compound, case, theory, remark, total EI cross section (10 eV) [Å²], total EI cross section (12 eV) [Å²], total EI cross section (15 eV) [Å²], total EI cross section (20 eV) [Å²], total EI cross section (30 eV) [Å²], total EI cross section (50 eV) [Å²]
gaseous GeMe3(OSiMe3), name: trimethyl(trimethylsiloxy)germane, binary-encounter-Bethe (BEB) theory on G0W0 levels//ωB97X-D3(BJ), not checked against measurements, 0.0128, 0.750, 3.38, 10.1, 19.4, 26.6
gaseous Sn(OH)(iPr-amd), "name: (N,N'-diisopropylacetamidinato)(hydroxo)tin", binary-encounter-Bethe (BEB) theory on G0W0 levels//ωB97X-D3(BJ), not checked against measurements, 0.719, 1.92, 5.17, 12.5, 23.0, 31.5